Cu3Pd (P63/mmc) / BEEF-vdW / electronic DOS in a window of about ±0.2 eV centered on the Fermi energy: 0.320 states/eV per atom